Calculations on perovskite CoF₃K with PBE+U yield a compression modulus of 69 GPa. As measured, it has a bulk modulus of 76.49 GPa (perovskite, 298 K, isothermal, ultrasonic pulse).